Crystal  Case  Theory  Remark  Result
4-formula-unit SrTiO3 perovskite supercell with 1 La substituted for Sr and 1 Al for Ti  lowest-energy config. found, film: (110), biaxial strain: 0%, SG P1, axes: pseudocubic with a ≤ b, single domain, const. strain, T = 0 K  r2SCAN+rVV10 with PBEsol's Born charges and ε∞  this method missed its lab check; for one orientation of the dopants; the cell is polar, so this may be a frozen ferroelectric's response; its symmetry isn't settled; omits the quantum motion that keeps real SrTiO3 non-polar  permittivity between fields of ±1 MV/cm (normal to the film) 115; polarization induced by 1 MV/cm (normal to the film, in the stiffer sense) 8.80 μC/cm²; energy density stored at 1 MV/cm (normal to the film, in the stiffer sense) 3.75 J/cm³
Sr3Hf2O7 (Ruddlesden-Popper)  stress-free, space group Cmc21, the ideal Ruddlesden-Popper cell's axes a ≤ b, single domain at 0 K and fixed strain  PBEsol  not checked against measurements  permittivity between fields of ±1 MV/cm (along b) 28.7; polarization induced by 1 MV/cm (along b, in the stiffer sense) 2.43 μC/cm²; energy density stored at 1 MV/cm (along b, in the stiffer sense) 1.21 J/cm³; polarization induced by 1 MV/cm (along b, in the softer sense) 2.47 μC/cm²; energy density stored at 1 MV/cm (along b, in the softer sense) 1.24 J/cm³
perovskite polymorph of SrZrO3  (001) thin film at a biaxial misfit strain of +1%, Pnma symmetry, a ≤ b in pseudocubic notation, single-domain state at 0 K, mechanically clamped  PBEsol  not checked against measurements  permittivity between fields of ±1 MV/cm (normal to the film) 36.9; polarization induced by 1 MV/cm (normal to the film) 3.17 μC/cm²; energy density stored at 1 MV/cm (normal to the film) 1.58 J/cm³
rutile TiO2  (100) film at -1% biaxial strain, space group Pnnm, the ideal rutile cell's axes, single domain at 0 K and fixed strain  r2SCAN+rVV10 with PBEsol's Born charges and ε∞  this method missed its lab check; undoped rutile TiO2 comes out much too soft  permittivity between fields of ±1 MV/cm (normal to the film) 198; polarization induced by 1 MV/cm (normal to the film) 17.47 μC/cm²; energy density stored at 1 MV/cm (normal to the film) 8.02 J/cm³